Calculated properties

LDA run on GeSi₁₁ in No. 156, neutral interstitial hydrogen atom, 48-atom host supercell finished: largest shift of a host atom = 0.452 Å
PBE run on Pb6SnSe7 in I4/mmm, neutral Pb interstitial, 28-atom cell finished: largest shift of a host atom = 0.540 Å
r2SCAN run on MgCdZnTe₃ in No. 156, neutral cadmium interstitial, 24-atom host supercell finished: largest shift of a host atom = 0.129 Å
r2SCAN run on GeSiCSn in No. 186, neutral vacant carbon site, 32-atom host supercell finished: largest shift of a host atom = 0.596 Å
PBE run on ordered Ga₀.₇₅Al₀.₂₅N in No. 156, neutral interstitial fluorine atom, 32-atom host supercell finished: largest shift of a host atom = 0.122 Å
PBEsol run on Na3VO4 in I-42m, neutral H interstitial, under +2.4% of biaxial strain in the (001) plane, 32-atom cell finished: largest shift of a host atom = 0.449 Å
PBE run on ordered Mg₀.₇₅Cd₀.₂₅Te in No. 215, neutral cadmium interstitial, 32-atom host supercell finished: largest shift of a host atom = 0.225 Å
LDA run on ordered Sc₀.₅Al₀.₅N in No. 160, neutral interstitial fluorine atom, 28-atom host supercell finished: largest shift of a host atom = 0.134 Å
r2SCAN run on HfO2 in Pca21, neutral Li interstitial, 24-atom cell finished: largest shift of a host atom = 0.212 Å
PBE run on CoSi2 in I4/mmm, neutral C interstitial, under -1.2% of biaxial strain in the (001) plane, 24-atom cell finished: largest shift of a host atom = 1.464 Å
PBE run on YNiO₃ in No. 62, neutral vacant oxygen site (4-fold site), 40-atom host supercell finished: largest shift of a host atom = 0.125 Å
PBE+D3(BJ) run on NbSn2S4Se2 in P3m1, neutral Sn interstitial, 36-atom cell finished: largest shift of a host atom = 0.380 Å